B in place of Al at the 180° domain wall on (10-10) in wurtzite AlN, the zigzag inversion boundary IDB*, at +4% biaxial strain across the polar axis, charge 0, one defect per 94 Å² of wall / HSE06 on r²SCAN+rVV10 geometries (remark: not checked against measurements) / defect–domain-wall binding energy (positive = attractive): 0.061 eV / absolute energy difference between the two domains: 0.000 eV
dangling bond on a Si atom bound to one other Si and two O atoms in the vicinity of the SiO2 interface on (110) Si0.75Ge0.25 pseudomorphic to Si, 1.4 Å into the amorphous SiO2 from interface 1 / HSE (remark: one site in one model) / integrated spin density in charge state +1: 0.00 Bohr magnetons / d(Si–O), shortest bond of the Si atom, q = +1: 1.577 Å / intrinsic atomic orbital (IAO) partial charge of Si in charge state +1: 1.40 e
interstitial H in a non-crystalline In-Ga-Zn mixed oxide (In:Ga:Zn = 1:4:1 by moles of metal), charge +1, as a hydroxyl whose O is bonded to Ga at 2.03 Å, In at 2.22 Å, In at 2.23 Å, with the next O 2.13 Å from H / r²SCAN (remark: a learned potential made the glass; this method's wavenumbers just missed their lab check) / ω(O-H), harmonic stretch: 3761 cm⁻¹ / oxygen–hydrogen bond length: 0.963 Å / net atomic charge of H from Bader analysis: 0.58 e
bare Ru(0001) slab, N atom (in C8H24N4Ta; bonded to 2 C and Ta, and to Ru of the surface; N-C 1.46 Å, N-Ta 2.32 Å, N-surface Ru 2.15 Å) of reacted Ta(NMe2)5 (split into C8H24N4Ta (on Ru) and C2H6N (on Ru)), coverage 0.99 per nm² / r²SCAN ΔSCF on r²SCAN+rVV10 geometries (remark: not checked against measurements; other products may be lower) / ΔEB(N 1s) relative to the site-averaged EB of N bound to 2 C and Ta in PDMAT vapor, after adding the adsorbate-free surface's work function: 0.71 eV / initial-state part of the N 1s shift (relative to N bonded to 2 C and Ta in gaseous Ta(NMe2)5, the mean over its unlike such atoms, after adding the adsorbate-free surface's work function): 2.91 eV / final-state (screening) part of the N 1s shift (relative to N bonded to 2 C and Ta in gaseous Ta(NMe2)5, the mean over its unlike such atoms, after adding the adsorbate-free surface's work function): -2.20 eV